[RPBE//rev-vdW-DF2] Mo(C6H6)(CO)3 on the (110) surface of molybdenum (remark: the same calculation in rev-vdW-DF2 missed its lab check on binding energies): G_ads (harmonic), 10 Pa, 200 °C = -1.12 eV, G_ads (harmonic), 10 Pa, 300 °C = -0.78 eV, G_ads (harmonic), 10 Pa, 400 °C = -0.45 eV
[ωB97M-V/SMD//B3LYP-D4] the aqueous cleavage of the Si-C bond of Si(OH)3-CH2SiH3 (a cluster model of SiC or SiCO) by F⁻ with NH4⁺, 3 further explicit waters, etchant at 1 mol/L, its parts already together, associative path (remark: this method missed its lab check): electronic complexation energy (reactant complex minus separated reactants) = -59.3 kJ mol⁻¹, E_el(TS1, Si-F formation) − E_el(separated reactants) = -19.1 kJ mol⁻¹, electronic energy of the intermediate (IM, adduct) relative to the separated-reactant asymptote = -38.2 kJ mol⁻¹, electronic energy of TS2 (Si-C bond cleavage and H transfer) relative to the separated reactants = 75.2 kJ mol⁻¹, electronic energy of the post-reactive complex measured from the reactants at infinite separation = -113.3 kJ mol⁻¹
[PBEsol] m-zirconium dioxide, point defect W_i, lowest-energy structure on the migration pathway (remark: a rival form or path lies close; not checked against measurements): relaxation volume in charge state +2 with the Fermi level at the valence band maximum = 14.0 Å3, Ω_rel for q = +2 with E_F at the conduction-band minimum = 15.9 Å3
[rev-vdW-DF2//r2SCAN+rVV10] OH-terminated amorphous InGaZnO4 (6.9 OH nm⁻²), reaction O-H* + Hf(NMe2)4 → O-Hf(NMe2)3* + HNMe2 (Hf(NMe2)4 = tetrakis(dimethylamido)hafnium), lateral cell area: 1.16 nm² (remark: not checked against measurements; one patch of a glass that a learned potential made; the slab has a lower form): ΔE_rxn (separated reactants → adsorbed products) = -2.54 eV, ΔE, separated reactants → separated products = -1.74 eV, net reaction energy with reactants and products at infinite separation and the surface annealed = -1.82 eV, by-product desorption energy = 0.81 eV
[r²SCAN] hafnium silicate [I41/amd, tetragonal], F_O–H_i pair, charge 0, C1 symmetry, local vibrational mode: the 2nd highest of 4, a bend or wag of H across its bond to Si: harmonic vibrational wavenumber = 1391 cm⁻¹, harmonic mode frequency ω (96-site supercell, Brillouin zone sampled at one point) = 1391 cm⁻¹
[PBEsol on r2SCAN+rVV10 geometries] wurtzite AlN (0001) slab model (space group P63mc, 2 cation layers, no substrate), 2×2 cell, with 3 × (OH⁻ added on the positive face and H⁺ added on the negative face) per 33 Å² cell, faces named by its polarization as cut (remark: not checked against measurements; the film left that phase as it relaxed, and what it became depends on the search; the phase may yet survive in DFT; sensitive to the arrangement of H): E_vac(P+ face) − E_vac(P− face) = 0.60 eV
[RPBE + transition-state theory with a kT/h prefactor] V_O near an interface of HfO2/SiO2/Si(001), 2.6 Å into the amorphous SiO2 from interface 1, the upper (001) face of Si against SiO2, total charge 0, reaction: among the atoms of Si-Si + HF, a step that breaks F-H and forms Hf-O, O-Hf, Si-H and Si-F (remark: one path at one site in one model; a more direct path may be much lower; not checked against measurements): log10 k_r (s⁻¹, ZPE-corrected, T = 125 °C) = -38.4, log10 k_r (s⁻¹, ZPE-corrected, T = 400 °C) = -17.2
[ωB97X-D3(BJ)] pre-reaction complex of the gas-phase ligand exchange Nb(CH3)3Cl2 + BH3 → NbH(CH3)3Cl + BH2Cl, 2S+1 = 1: B–Cl separation for the bond created by the reaction = 3.53 Å, Mayer bond order of the new B–Cl bond made by the reaction = 0.00
[PBEsol] Al3Sc, A step (close-packed, with a square microfacet) on the (111) surface, L12 structure, unreconstructed, one layer high, from the vicinal (223) surface with terraces 11.6 Å wide, lowest-energy edge termination in PBEsol at midway chemical potentials, whose least coordinated atom is Sc with 7 neighbours, with 0.33 more Sc atoms per period than the crystal and its terraces would have (remark: such dipoles came out smaller than the few measured ones): step-induced dipole moment μ per edge repeat (μ > 0 lowers the work function) = 0.538 D
[RPBE//rev-vdW-DF2] CH2CHCH(ads) → CHCHCH(ads) + H(ads) on Ni-terminated δ-Ni2Si(100) (axes b < a < c): activation barrier relative to the adsorbed reactant = 0.66 eV
[ωB97M-V//ωB97X-D3(BJ)] gas-phase dissociation SiH2Ph → SiHPh + H (remark: not checked against measurements): bond dissociation energy D_0 = 2.67 eV
[transition-state theory on optB88-vdW//r2SCAN+rVV10] bare Ru(0001) surface, reaction Ru(cymene)(chd) → Ru(cymene)* + chd* (Ru(cymene)(chd) = (1,3-cyclohexadiene)(p-cymene)ruthenium) at a full inhibitor layer of butanethiol (bound by BuSH → C4H9S* + ½ H2; 5.7 per nm²), 1.57 nm² surface unit cell, gas-phase pressure of 10 Pa (remark: not checked against measurements; a surface atom is drawn up, over an unknown barrier; from a constrained structure, not a true saddle; its electronic state is in doubt; with estimated vibrations): log10(k/s⁻¹) from the adsorbed state at 250 °C = -66.0
[PBEsol ΔSCF on r2SCAN geometries] beta-silicon nitride, point defect P_N, charge +2, on the N site with 3 Si at 1.73 Å, atom: N with 1 P at 1.85 Å and 3 Si at 1.92 Å, 1.8 Å from the defect (remark: such values missed their lab check): N 1s core-level shift relative to the same site in the perfect crystal = 3.07 eV, N 1s core-level binding energy shift relative to the average over N sites in the perfect crystal = 2.79 eV
[rev-vdW-DF2 on r2SCAN+rVV10 geometries] one Na atom on free-standing pristine monolayer 1T-HfSe2 (remark: not checked against measurements; may not be converged): barrier to cross the sheet from its landing position = 4.06 eV
[HSE06] diamond cubic silicon [Fd-3m, cubic], point defect Se_Si, lowest-energy configuration for each charge state: isotropic elastic dipole in charge state +1 with the Fermi level at the VBM (positive for lattice expansion) = 3.2 eV
[TASK] YRh5 intermetallic [P6/mmm, hexagonal] (remark: not checked against measurements; the lattice has imaginary phonons at 295 K in one or more functionals): spin-summed Fermi surface area = 41.6 Å⁻², mean Fermi velocity v_F = 4.65 ×10⁵ m/s, DOS at E_F = 1.10 states/(eV atom)
[ωB97M-V//r2SCAN+rVV10] amorphous HfO2 with 6.7 OH per nm², reaction APTES → C9H22NO3Si* + H* (by N-H scission; APTES = (3-aminopropyl)triethoxysilane), 1.19 nm² cell (remark: not checked against measurements; one patch of a glass that a learned potential made): reaction energy from the separated reactants to the adsorbed products, with the surface annealed = -1.23 eV
[PBEsol ΔSCF on r2SCAN geometries] orthorhombic Hf0.5Zr0.5O2 capacitor with TiN(111) electrodes and an excess of 5.6 oxygen atoms per nm², Ti atom (bonded to 3 N at 2.07 to 2.10 Å and 2 O at 2.15 to 2.37 Å; 2.1 Å from the defect's centre; in the electrode's outer plane that the polarization points away from) at an O vacancy (1.3 Å outside the electrode's outer plane that the polarization points away from) in a stack (remark: atoms' shifts narrowly missed their lab check; one small model of the interface; the oxide has a head-to-head domain wall): ΔE_B(Ti 2p) relative to the same atom in the defect-free system = -0.26 eV, Ti 2p initial-state shift referenced to the same atom without the defect = -0.29 eV, final-state contribution to the Ti 2p core-level shift relative to the same atom without the defect = 0.03 eV
[optB88-vdW//rev-vdW-DF2] reaction Ti(N(CH3)2)3(NH3)(Cp)* → Ti(N(CH3)2)2(NH3)(Cp)* + N(CH3)2* on N/Ti-terminated TiN(100) (remark: this method puts whole depositions too far uphill): ΔE_r (each adsorbed species calculated separately) = -0.41 eV
[RPBE//rev-vdW-DF2] breakup of surface-bound CH3OH into adsorbed CH3 and OH fragments on the (111) face of rhodium already carrying 6.0 CO per square nanometer, simulation cell of 1.01 nm² in the surface plane (remark: not checked against measurements): ΔE_r (each adsorbed species calculated separately) = 0.46 eV
[harmonic transition-state theory on r2SCAN+rVV10//rev-vdW-DF2] C54-TiSi2(111) surface step SiH2Cl2(a) → SiH2Cl(a) + Cl(a) (Si-terminated, 3.7 N(CH3)2/nm² preadsorbed), simulation cell of 1.36 nm² in the surface plane (remark: the same calculation in rev-vdW-DF2 missed its lab check on clean surfaces' barriers; an adsorbed state may be short-lived; it may split as it lands; the layer rearranges into a higher form than its reference, and a lower one may exist): log10 of the forward rate constant in s⁻¹ at 200 °C = 0.0, log10 of the forward rate constant in s⁻¹ at 300 °C = 2.0, log10 of the forward rate constant in s⁻¹ at 400 °C = 3.4
[HSE06-D3(BJ)//r2SCAN+rVV10] Si(001)-2x1:H, reaction H* + H* → H2(g) (recombinative desorption) at neighbouring atoms of two dimers in one row (Si-H and Ge-H), 2.36 nm² slab cell (remark: not checked against measurements): reaction energy with products at infinite separation = 2.05 eV, surface reaction energy excluding product desorption = 1.97 eV, product desorption energy = 0.08 eV
[HSE06] substitutional La on the Ru site in the Ru(0001)/amorphous SiO2/Ru(0001) stack with 1.1 extra O atoms per nm², mixed O/Ru site (1 O, 9 Ru), 1.2 Å from the electrode's outermost plane at interface 1, 10.5×10¹³ cm⁻² (remark: one site in one model; the defect moves or rebonds away from this site; another form of the defect shifts it differently; run without spin; only its sign was checked against measurements): electron barrier shift (positive for an increase in effective work function) = -0.69 eV
[transition-state theory on optB88-vdW//r2SCAN+rVV10] bare W(110), isopropoxodimethylaluminium adsorbed on a full inhibitor layer of butanethiol (bound by BuSH → C4H9* + S* + ½ H2; 2.7 per nm²), 1.48 nm² cell, gas at 10 Pa (remark: not checked against measurements; with estimated vibrations): log10 of the equilibrium fractional coverage by the intact molecule at 250 °C, ignoring reactions = -7.9